{"formula": "PtPdTe4", "sg": "P-3m1", "xc": "PET-OMat-S (machine-learned potential)", "C44 [GPa]": 23.15, "Poisson's ratio ν_H in the Hill approximation": 0.291, "polycrystalline longitudinal sound velocity [km/s]": 3.182, "S-wave velocity of the polycrystalline material [km/s]": 1.728, "Debye temperature Θ_D from the average sound velocity [K]": 194.4}
{"formula": "CdCu2Zn2Se5", "sg": "R3m", "xc": "SevenNet-l3i5 (machine-learned potential)", "C44 [GPa]": 9.01, "Poisson's ratio ν_H in the Hill approximation": 0.394, "polycrystalline longitudinal sound velocity [km/s]": 3.650, "S-wave velocity of the polycrystalline material [km/s]": 1.528, "Debye temperature Θ_D from the average sound velocity [K]": 179.7}